Calculated properties

Crystal; Symmetry; Method; Result
K2NF7; P-1, No. 2; HSE06; calculated band-gap energy 4.52 eV
Li4ZrTiO6; C2, No. 5; r2SCAN shifted to the HSE06 gap; "index of refraction at 589 nm for light polarized perpendicular to the ab-plane 1.95; refractive index for 589 nm light polarised parallel to the b-axis 2.04; refractive index along the a axis at 589 nm 2.05"
BaGeO2S; Cmcm, No. 63; r2SCAN; volume per atom 20.2 Å^3/atom
Sr2Pd3Au4; Fmmm, No. 69; r2SCAN; "small-sphere absorption in water over the 400–700 nm range 20 μm²/μm³; small-sphere absorption in water over the 700–1350 nm range 4.6 μm²/μm³"
Fe6AlSn; P4/mmm, No. 123; r2SCAN; "Re ε_r at 633 nm wavelength -4.1; absorptive part ε_2 of the complex permittivity for 633 nm light 16"
K2Ni(NO3)4; Cc, No. 9; r2SCAN+U; "first-neighbor distance r(N–O) 1.22 angstrom; first-neighbor distance r(Ni–O) 2.04 angstrom; first-neighbor distance r(K–O) 2.74 angstrom"
Dy3Fe2Si3; Cmcm, No. 63; r2SCAN; "max. spin moment in a sphere (excl. 4f moments) 2.40 μB; altermagnetic stabilisation energy, min E_other − min E_AM -58 meV per magnetic atom"
Na7Al2Sb5; P2_1/m, No. 11; HSE06; calculated band-gap energy 0.76 eV
Ba8InAl2; Immm; r2SCAN; D(E_F) 0.48 per eV per atom
NbPd6In; P4/mmm, No. 123; r2SCAN; volume per atom 15.6 Å^3/atom
Ag3Au; I4/mmm, No. 139; r2SCAN; D(E_F) 0.25 per eV per atom
ZrPd12Cu6; R-3, No. 148; r2SCAN; "electric field gradient (EFG) V_zz at zirconium nuclei -1.63 ×10²¹ V/m²; η_Q(Zr) 0.00; absolute value of the nuclear quadrupole coupling constant of zirconium 6.95 MHz; maximum zirconium nuclear quadrupole resonance (NQR) frequency 2.08 MHz; electric field gradient (EFG) V_zz at copper nuclei 0.70 ×10²¹ V/m²; η_Q(Cu) 0.41"